{"formula": "pristine C54 TiSi₂(001)", "case": "F atom (bonded to Mo, and to Si of the surface) of intact adsorbed MoF6, coverage 0.64 × 10¹⁴ cm⁻²", "xc": "PBEsol ΔSCF on r2SCAN+rVV10 geometries", "remark": "not checked against measurements; the thin slab distorts; the surface is metastable, as it has a lower form; partly dissociated, with a bond stretched by over 18%; at best metastable, as a reacted form is lower; a bond of the surface opens", "F 1s core-level shift (CLS) from F bound to Mo in gas-phase MoF₆ after conversion to the vacuum scale by adding the adsorbate-free surface's work function [eV]": -4.09}
{"formula": "HCl on β-Si₃N₄(0001) with surface coverages of 6.0 NH₂/nm² and 6.0 NH/nm²", "case": "intact molecule, surface coverage 0.67 nm^-2", "xc": "HSE06-D3//r2SCAN+rVV10", "remark": "not checked against measurements; at best metastable, as a reacted form is lower in r2SCAN+rVV10", "E_slab+ads − E_slab − E_ads,free [eV]": -0.16}
{"formula": "low-density a-InGaZnO₄ (ρ = 5.24 g/cm³)", "case": "In atom (bonded to 5 O at 2.06 to 2.29 Å), undefected host, quenched structure no. 6", "xc": "HSE06 on r2SCAN geometries", "remark": "such values missed their lab check, which had only other elements; a learned potential made the glass; the sign means little, as η is near 1", "¹¹⁵In quadrupolar coupling constant C_Q [MHz]": -179}
{"formula": "tetragonal (P42/nmc) Hf0.5Zr0.5O2 with Ca on 3.12% of the cation sites and compensating vacancies on 1.56% of the O sites", "case": "clamped to the polar phase's (001) plane at -3% biaxial strain, in its own lowest orientation, one quasi-random Zr16Hf15CaO63 cell", "xc": "r²SCAN", "remark": "the same calculation in r2SCAN+rVV10 missed its lab check", "mean static dielectric constant at fixed strain": 50.6, "out-of-plane static permittivity at constant strain, with the four-fold axis perpendicular to the film": 18.6, "lowest principal low-frequency permittivity at constant strain, electronic plus ionic": 18.5, "intermediate principal clamped static permittivity ε^S": 52.3, "highest principal static k value at fixed strain": 81.0}
{"formula": "process TeO₂Br₂(g) + e⁻ → TeO₂Br(g) + Br⁺(g) + 2e⁻", "xc": "B2GP-PLYP-D3(BJ)//ωB97X-D3(BJ)", "remark": "not checked against measurements", "thermodynamic threshold energy at 0 K [eV]": 13.42}
{"formula": "H atom transfer from adsorbed CH₃C(C)CH₃ to the Al-terminated Al₃Ti(110) surface, leaving CH₃C(C)CH₂*", "xc": "rev-vdW-DF2", "carbon-hydrogen distance in the activated complex (bond being broken) [Å]": 1.77, "TS imaginary mode frequency with a frozen slab (absolute value) [cm⁻¹]": 733, "Bader charge on the adsorbate in the transition state (net) [e]": -2.10, "ΔE_ZPE‡ for the forward reaction [eV]": -0.20}
{"formula": "the aqueous cleavage of the Si-N bond of Si(NH2)2(OH)-NHSiH3 (a cluster model of silicon nitride) by water (helped by acetic acid)", "case": "3 further explicit waters, etchant at 1 mol/L, associative path", "xc": "B3LYP-D4/C-PCM", "remark": "this method missed its lab check; probably overstates the barrier, as another protonated group would leave first; ωB97M-V's Si-N barriers are far below those from measured etch rates", "ΔG at 25 °C from the lower to the upper of the two points defining the ωB97M-V barrier [kJ mol⁻¹]": 57.0}
{"formula": "Ba-doped polar orthorhombic HfO₂ (Pca2₁) with Ba on 6.25% of cation sites and charge-compensating vacancies on 3.12% of O sites", "case": "one Hf₃₀Ba₂O₆₂ quasi-random supercell as a single-domain (001) film, equibiaxial strain of +2%, Voigt axes set with 1 on the long axis and 3 on the polarization vector counted from the fluorite structure", "xc": "LDA", "remark": "not checked against measurements", "second-order elastic constant C44 [GPa]": 85, "second-order elastic constant C55 [GPa]": 71, "second-order elastic constant C66 [GPa]": 94}
{"formula": "bixbyite In2O3", "sg": "Ia-3", "case": "N on O's site next to Si on In's site, charge +1, spin 1/2, on the In site with 6 O at a mean 2.19 Å, about C1 symmetry, nucleus: Si with 4 O at 1.68 to 1.69 Å, part of the defect, 2.82 Å from the atom with the most spin", "xc": "r2SCAN on HSE06 geometries", "remark": "this charge is never the stable one", "local spin population from Voronoi analysis [electrons]": -0.003}
{"formula": "Ga₂O₃ (amorphous)", "case": "Ga atom (bonded to 4 O; 3.96 Å from the defect) at an O vacancy (charge +2; the missing O was bonded to 3 Ga; nearest metals Ga at 1.9 Å, Ga at 2.0 Å, Ga at 2.1 Å, Ga at 2.7 Å and Ga at 2.9 Å)", "xc": "HSE06 on r2SCAN geometries", "remark": "such values missed their lab check; a learned potential made the glass", "NQCC C_Q for Ga-71 [MHz]": -21.0}
{"formula": "epsilon-TiO", "xc": "optB88-vdW//rev-vdW-DF2", "remark": "not checked against measurements", "harmonic-phonon reaction enthalpy for formation from solid Ti and O₂ gas (298 K, 1 bar) [eV atom⁻¹]": -2.810}
{"formula": "C", "sg": "Fd3̄m", "case": "substitutional W (W_C), defect conc. 1E20/cm³, zero charge, 2 unpaired e⁻", "xc": "PBEsol (partly with r2SCAN force constants) + T-matrix and Boltzmann transport", "remark": "the same calculation in r2SCAN missed its lab check; leaves out scattering by the defect's spin or reorientation; from a small supercell, whose images affect the defect strongly", "mean inverse phonon lifetime at 4 THz from defect-induced force-constant changes alone [ns⁻¹]": 0.72, "mean inverse phonon lifetime at 6 THz from defect-induced force-constant changes alone [ns⁻¹]": 4.2, "mean inverse phonon lifetime at 8 THz from defect-induced force-constant changes alone [ns⁻¹]": 18, "mean inverse phonon lifetime at 12 THz from defect-induced force-constant changes alone [ns⁻¹]": 330, "mean inverse phonon lifetime at 16 THz from defect-induced force-constant changes alone [ns⁻¹]": 190, "mean inverse phonon lifetime at 24 THz from defect-induced force-constant changes alone [ns⁻¹]": 110}
{"formula": "MeSO3H adsorbed on Mo(110), with half a layer of O in threefold hollows (2×1)", "case": "intact molecule, surface coverage 0.89 nm^-2", "xc": "r2SCAN+rVV10", "remark": "at best metastable, as a reacted form is lower in r2SCAN+rVV10", "q_ads (Bader, net) [e]": 0.01, "Φ(with adsorbate) − Φ(without adsorbate) [eV]": -0.23}
{"formula": "the reaction cyclo[CH2CH2CH2CH2CH2CH2CH2CH2]* → cyclo[CH2CH2CH2CH2CH2CH2CH2CH]* + H* on Rh(111)", "xc": "RPBE//rev-vdW-DF2", "remark": "not checked against measurements", "reaction energy with each species adsorbed separately [eV]": 0.57}
{"formula": "bare wurtzite ZnO(10-10)", "case": "reaction ZnCl2(NH3)2* + 2 H* (on O) → Zn vacancy holding 2 H + ZnCl2(NH3)2(g) at a top Zn atom (originally bonded to 3 O), 1.34 nm² cell", "xc": "RPBE//r2SCAN+rVV10", "remark": "not checked against measurements; a state may be metastable", "energy to desorb the etch product [eV]": 2.00}
{"formula": "Si₀.₅Ge₀.₅(100)(2×1) with one H per dimer atom", "case": "etch step (*Si)2GeH2 + H(g) → (*Si)GeH3 + *Si• (H• breaking the Ge-Si back bond, from the Ge side; once the site has reacted with 1 H2), initial bond lengths at one Ge site: Ge–H 1.53 and 1.54 Å, Ge–Si 2.39 and 2.40 Å, cell area 1.22 nm²", "xc": "HSE06-D3(BJ)//r2SCAN+rVV10 with a CCSD(T) cluster correction", "remark": "not checked against measurements; one random arrangement of the alloy", "ΔE_rxn (separated reactants → product) [eV]": -0.89}
{"formula": "PtSi", "sg": "Pnma", "case": "Si randomly substituted for Pt, 3.0 defects per 100 lattice sites, i.e. 6% of the Pt sublattice", "xc": "PBEsol", "remark": "the perfect host distorts too; many defects may have changed form on relaxing", "electronic density of states at the Fermi energy, N(E_F) [states/(eV atom)]": 0.26}
{"formula": "amorphous In-Ga-Zn oxide (In:Ga:Zn = 2:3:1)", "case": "O atom (bonded to 3 Ga; 3.57 Å from the defect) at an O vacancy (charge +2; the missing O was bonded to 1 In, 2 Ga and 1 Zn; nearest metals Ga at 1.9 Å, Ga at 2.2 Å, Zn at 2.3 Å, In at 2.7 Å and Ga at 3.0 Å)", "xc": "r²SCAN", "remark": "not checked against measurements; a learned potential made the glass; without the cell's charged background, about 0.2 eV higher per unit of positive charge; with the core hole its sign may differ", "O 1s binding energy shift without final-state effects, relative to the O average in the defect-free film [eV]": 1.24, "initial-state O 1s core-level shift (CLS) from the same atom's binding energy in the pristine structure [eV]": 1.02}
{"formula": "system of two uncharged S atoms in free space", "case": "pair energy minus the sum of the isolated-atom energies, lowest state found", "xc": "scalar-relativistic CCSD(T)", "remark": "not checked against measurements", "interaction energy at a separation of 1.6 Å [eV]": -2.014, "interaction energy at a separation of 1.8 Å [eV]": -4.078}
{"formula": "GaAs (F-43m) at a substitutional Mg doping level of 6.9×10²⁰ cm⁻³ (Ga-site dopant fraction x = 3.12%)", "case": "periodically repeated neutral dopants, lattice constants fixed at the undoped r2SCAN values, no SOC", "xc": "LAK on r2SCAN geometries", "remark": "not checked against measurements", "depth of the Fermi level below the VBM [eV]": 0.208, "ε_c − ε_F [eV]": 1.624}
{"formula": "CH₃CH₂CH₂C adsorbed on the NiSi (010) facet terminated by nickel and silicon (b axis shortest, c axis longest)", "xc": "optB88-vdW//rev-vdW-DF2", "remark": "the same calculation in rev-vdW-DF2 missed its lab check", "E_f (vs. CH₄(g), H₂(g)) [eV]": 2.46}
{"formula": "isolated neutral Cd–Re atom pair", "case": "energetically lowest electronic state obtained", "xc": "scalar-relativistic r2SCAN", "energy difference ΔE between the second-lowest and lowest electronic configurations found at a separation of 0.9 Å [eV]": 0.51, "energy difference ΔE between the second-lowest and lowest electronic configurations found at a separation of 1 Å [eV]": 0.84, "energy difference ΔE between the second-lowest and lowest electronic configurations found at a separation of 1.3 Å [eV]": 0.81, "energy difference ΔE between the second-lowest and lowest electronic configurations found at a separation of 1.4 Å [eV]": 0.17, "energy difference ΔE between the second-lowest and lowest electronic configurations found at a separation of 1.5 Å [eV]": 0.03, "energy difference ΔE between the second-lowest and lowest electronic configurations found at a separation of 1.6 Å [eV]": 0.13}
{"formula": "breaking of the Si-O bond in a cluster model of SiO₂, Si(OH)₃-OSiH₃, on reaction with HF in the aqueous phase", "case": "1 further explicit water, etchant at 1 mol/L, associative path", "xc": "DLPNO-CCSD(T)/CBS//B3LYP-D4 plus ωB97M-V/SMD solvation", "remark": "this method missed its lab check", "free energy of the pre-reaction complex with respect to the isolated reactants at 25 °C [kJ mol⁻¹]": 22.9, "free energy of activation from the separated reactants to the first transition state at 25 °C (Si–F bond formation with 2 hydrogen transfers) [kJ mol⁻¹]": 82.2, "G(first intermediate, adduct) − G(separated reactants) at 25 °C [kJ mol⁻¹]": 25.4, "free energy at 25 °C of the second activated complex (2 hydrogen transfers) relative to the sum of the individual reactant free energies [kJ mol⁻¹]": 73.2, "second-intermediate free energy referenced to the free reactants (adduct, 25 °C) [kJ mol⁻¹]": 42.5, "relative Gibbs energy of the post-reaction complex (25 °C, separated reactants as zero) [kJ mol⁻¹]": 7.9}
{"formula": "OH-terminated amorphous SiO₂ (4.1 OH nm⁻²)", "case": "reaction O-H* + RuCp2 → O-Ru(C5H5)* + CpH (RuCp2 = bis(cyclopentadienyl)ruthenium) at a full inhibitor layer of trimethoxy(propyl)silane (bound by Si(nPr)(OMe)3 + H* → SiC5H13O2* + CH4O; 2.8 per nm²), less one molecule per cell,, supercell area 1.45 nm², p_gas = 10 Pa", "xc": "transition-state theory on HSE06-D3(BJ)//r2SCAN+rVV10", "remark": "not checked against measurements; one patch of a glass that a learned potential made; the slab has a lower form; with estimated vibrations", "activation energy for reaction out of the adsorbed state from the Arrhenius equation at 250 °C [eV]": 2.74, "log10(k/s⁻¹) from the adsorbed state at 250 °C": -14.8, "log10(k_−1/s⁻¹) for the reverse step at 250 °C": 5.3, "E_a,des of the gaseous product at 250 °C (Arrhenius) [eV]": 0.69, "log10 k_des (k_des in s⁻¹) for the gaseous product at 250 °C": 11.3, "decadic logarithm of the reaction probability per incident molecule at 250 °C": -25.0}
{"formula": "RhTi₂", "sg": "I4/mmm", "xc": "r2SCAN + Boltzmann transport", "remark": "this method missed its lab check", "electrical resistivity due to phonon scattering at 673 K, current along a [μΩ cm]": 20.7, "ρ_ph along the c axis at 673 K [μΩ cm]": 40.6, "average electrical resistivity over crystal directions at 673 K, phonon scattering only [μΩ cm]": 24.7}
{"formula": "NO adsorbed on Al-terminated θ-CuAl₂(001)", "case": "in-plane cell area 1.46 nm²", "xc": "RPBE//rev-vdW-DF2", "remark": "not checked against measurements; the surface itself rearranges", "average binding energy per adsorbate at 5.5 per nm², with negative meaning bound [eV]": -3.07, "average binding energy per adsorbate at 6.8 per nm², with negative meaning bound [eV]": -2.89}
{"formula": "La-doped monoclinic ZrO₂ (P21/c) with La on 6.25% of cation sites and charge-compensating vacancies on 1.56% of O sites", "case": "coherent with the (001) plane of the polar phase at +1% biaxial strain, in its own most stable orientation, one SQS supercell (Zr₃₀La₂O₆₃)", "xc": "r2SCAN+rVV10", "remark": "not checked against measurements", "mean static dielectric constant at fixed strain": 21.4, "clamped out-of-plane static dielectric constant with the long axis normal to the film and the 2-fold axis in-plane": 17.8, "tr(ε_∞)/3": 4.89, "lowest principal low-frequency permittivity at constant strain, electronic plus ionic": 17.5, "intermediate principal clamped static permittivity ε^S": 23.1, "highest principal static k value at fixed strain": 23.5}
{"formula": "clean, fully strained Si₀.₇₅Ge₀.₂₅(001)-2×1, lattice-matched in plane to Si (strain −1.0%)", "case": "reaction PH3(g) → PH2* + H* (dissociative adsorption) at the two atoms of one dimer (bare Si and bare Si), A = 2.36 nm² per surface cell", "xc": "transition-state theory on rev-vdW-DF2//r2SCAN+rVV10", "remark": "r2SCAN+rVV10 missed its lab check on barriers; one random arrangement of the alloy", "log10 of the rate constant in s⁻¹ from the adsorbed state at 800 °C": 8.9, "log10 of the rate constant in s⁻¹ from the adsorbed state at 1000 °C": 9.5}
{"formula": "clean Ru(0001) surface", "case": "O atom (bonded to N) of intact adsorbed NO, coverage 0.99 × 10¹⁴ cm⁻²", "xc": "r2SCAN+rVV10", "r(O-N) [Å]": 1.22, "z − z(top heavy atom of the adsorbate-free surface) [Å]": 2.5}
{"formula": "Si(100)-(2×1), with one Cl on each dimer atom", "case": "In atom (in C2H6In; bonded to 2 C, and to Cl of the surface) of reacted InMe3 (split into C2H6ClIn (with Cl from the slab, with no bond to the surface) and CH3 (on Si)), coverage 0.85 per nm²", "xc": "r2SCAN+rVV10", "remark": "other products may be lower", "r(In-C) [Å]": 2.14, "In–Cl bond length to the surface [Å]": 2.40, "z − z(top heavy atom of the adsorbate-free surface) [Å]": 2.9}
{"formula": "one F atom replacing one O atom in amorphous In-Ga-Zn oxide (In:Ga:Zn atomic ratio 1:2:1)", "case": "O site, pre-defect bonds 1.82/1.90 Å to Ga and 2.20 Å to In, E_F = E_C, vs. ½F₂ and ½O₂", "xc": "DD-PBE0", "remark": "a learned potential made the glass; not checked against measurements; one site in one model; the ion has left its site, so it's more like an interstitial near a neutral vacancy", "formation energy at charge -1 [eV]": 0.20}
{"formula": "TaAl₃", "sg": "I4/mmm", "case": "Ta_Al–V_Al defect complex, D0₂₂ phase", "xc": "PBEsol", "remark": "the same calculation in r2SCAN missed its lab check on diffusion in compounds", "basal-plane migration energy [eV]": 1.40, "E_a for diffusion in the a–b plane, formation energy included, stoichiometric material at 300 °C [eV]": 4.02, "activation energy for basal migration, measured from the lowest-lying metastable configuration on the path [eV]": 0.63, "E_m along c [eV]": 1.77, "E_a of diffusion along [001], formation energy included, stoichiometric material at 300 °C [eV]": 4.39}